First-principles data

| Crystal | System | Theory | Number of hydrogen bonds accepted from outer-sphere water molecules |
|---|---|---|---|
| aqueous [MoO2(C2H2O3)(OH)(H2O)]⁻ | octahedral, singlet, ligand bound by 1 alcohol O and 1 carboxyl O; ligand, in any protonation state: glycolate | B3LYP-D4/C-PCM with 12 explicit outer waters | 7 |
| [WO₂(C₄H₃O₆)(OH)(H₂O)]2− in water | octahedral, singlet, ligand bound by 1 alcohol O and 1 carboxyl O, protonated at alcohol O; ligand, in any protonation state: L-tartrate | B3LYP-D4/C-PCM with 12 explicit outer waters | 9 |